Calculated properties

1. CsRbSn2Br6 (space group R32, #155): DFT-LDA (remark: doubtful: the cell and its end members may not have kept one structure) formation energy referenced to the R-3c phases of CsSnBr3 and RbSnBr3 1.204 meV atom⁻¹